{"formula": "HfIrPt", "sg": "Cmcm", "xc": "DFT-r2SCAN", "average volume of hafnium atoms by Bader partitioning [Å^3]": 11.9, "average volume of iridium atoms by Bader partitioning [Å^3]": 18.9, "average volume of platinum atoms by Bader partitioning [Å^3]": 19.6}
{"formula": "rhombohedral B2S3", "sg": "R-3c", "xc": "r2SCAN+rVV10", "average volume of boron atoms by Bader partitioning [Å^3]": 4.5, "average volume of sulfur atoms by Bader partitioning [Å^3]": 26.8}
{"formula": "Sr2CoTiO6", "sg": "P4/mmm", "xc": "r2SCAN+U", "average volume of strontium atoms by Bader partitioning [Å^3]": 15.2, "average volume of cobalt atoms by Bader partitioning [Å^3]": 6.8, "average volume of titanium atoms by Bader partitioning [Å^3]": 6.6, "average volume of oxygen atoms by Bader partitioning [Å^3]": 12.0}
{"formula": "BaAuIn2Ga", "sg": "I4mm", "xc": "DFT-r2SCAN", "average volume of barium atoms by Bader partitioning [Å^3]": 27.2, "average volume of gold atoms by Bader partitioning [Å^3]": 29.3, "average volume of indium atoms by Bader partitioning [Å^3]": 24.9, "average volume of gallium atoms by Bader partitioning [Å^3]": 22.9}
{"formula": "monoclinic sodium mercury platinum oxide (Na4HgPt3O8)", "sg": "C2/m", "xc": "DFT-r2SCAN", "average volume of sodium atoms by Bader partitioning [Å^3]": 8.1, "average volume of mercury atoms by Bader partitioning [Å^3]": 19.9, "average volume of platinum atoms by Bader partitioning [Å^3]": 15.4, "average volume of oxygen atoms by Bader partitioning [Å^3]": 12.6}
{"formula": "monoclinic calcium rhenium nitride (CaReN3)", "sg": "C2/c", "xc": "DFT-r2SCAN", "average volume of calcium atoms by Bader partitioning [Å^3]": 12.5, "average volume of rhenium atoms by Bader partitioning [Å^3]": 13.0, "average volume of nitrogen atoms by Bader partitioning [Å^3]": 17.3}
{"formula": "orthorhombic LaMg3PtRh2Y2", "sg": "Amm2", "xc": "DFT-r2SCAN", "average volume of lanthanum atoms by Bader partitioning [Å^3]": 22.9, "average volume of yttrium atoms by Bader partitioning [Å^3]": 16.9, "average volume of magnesium atoms by Bader partitioning [Å^3]": 7.4, "average volume of rhodium atoms by Bader partitioning [Å^3]": 35.8, "average volume of platinum atoms by Bader partitioning [Å^3]": 42.6}
{"formula": "Fe3Ni2", "sg": "Pmna", "xc": "DFT-r2SCAN", "average volume of iron atoms by Bader partitioning [Å^3]": 11.2, "average volume of nickel atoms by Bader partitioning [Å^3]": 11.7}
{"formula": "LiCl", "sg": "P63mc", "xc": "DFT-r2SCAN", "average volume of lithium atoms by Bader partitioning [Å^3]": 3.6, "average volume of chlorine atoms by Bader partitioning [Å^3]": 37.1}
{"formula": "orthorhombic Ag2GeO3", "sg": "P212121", "xc": "DFT-r2SCAN", "average volume of silver atoms by Bader partitioning [Å^3]": 18.9, "average volume of germanium atoms by Bader partitioning [Å^3]": 7.8, "average volume of oxygen atoms by Bader partitioning [Å^3]": 13.4}
{"formula": "monoclinic Y2RuSn2 intermetallic", "sg": "C2/m", "xc": "DFT-r2SCAN", "average volume of yttrium atoms by Bader partitioning [Å^3]": 17.1, "average volume of ruthenium atoms by Bader partitioning [Å^3]": 26.3, "average volume of tin atoms by Bader partitioning [Å^3]": 30.3}
{"formula": "monoclinic Mg3NP", "sg": "P21/m", "xc": "DFT-r2SCAN", "average volume of magnesium atoms by Bader partitioning [Å^3]": 6.3, "average volume of phosphorus atoms by Bader partitioning [Å^3]": 42.4, "average volume of nitrogen atoms by Bader partitioning [Å^3]": 27.8}